Calculated properties

compound	system	method	remark	C 1s core-level binding energy (CLBE, from the surface's pre-adsorption vacuum level, aligned to one measured peak) [eV]
dried non-crystalline SiO2 with strained, surface-exposed Si and free OH at an areal density of 1.4 nm⁻²	C atom (in C4H10Al; bonded to 2 H, C and Al; one of 2 alike) of reacted AlEt3 (split into C4H10Al (on O) and C2H5 (on Si)), adsorbed at an areal density of 0.69/nm²	r²SCAN ΔSCF on r²SCAN+rVV10 geometries	its lab check passed, but had no case like this; one small patch, and a learned potential made the glass; the surface is metastable, as it has a lower form; other products may be lower	289.16